Computed values

Calculations on the recoil ejection of MoO from the surface of monolayer MoS$_2$ containing O_S substitutional defects at 0.7 nm⁻² (kick along the outward normal to the group MoO as a whole with ligands that it shared with its neighbours, which has 5 Mo-S and 2 O-Mo bonds to the surface and whose Mo lies 1.63 Å below the highest atom, 1.40 nm² cell at 0 K, one trajectory after a recoil of 19.47 eV) with r²SCAN molecular dynamics yield an upward displacement of the MoO after 98.91 fs of 3.53 Å, an upward displacement of the MoO after 118.22 fs of 4.04 Å, an upward displacement of the MoO after 140.23 fs of 4.54 Å, an upward displacement of the MoO after 166.65 fs of 5.04 Å, an upward displacement of the MoO after 199.31 fs of 5.53 Å and an upward displacement of the MoO after 238.52 fs of 6.02 Å.